{"formula": "amorphous In-Zn oxide (In:Zn = 1:3)", "case": "O atom (bonded to 1 In and 3 Zn; 2.70 Å from the defect) at interstitial H (charge -1; as H on metal; nearest metals Zn at 1.7 Å, Zn at 1.8 Å, In at 2.7 Å, Zn at 2.7 Å and Zn at 2.9 Å)", "xc": "DFT (r2SCAN)", "remark": "not checked against measurements; a learned potential made the glass; usually not the lowest form at this charge; without the cell's charged background, about 0.2 eV higher per unit of positive charge; with the core hole its sign may differ", "O 1s BE shift (initial state only) vs. mean O BE of the defect-free film [eV]": -0.08, "initial-state ΔBE(O 1s) vs. the same atom without the defect [eV]": -0.20}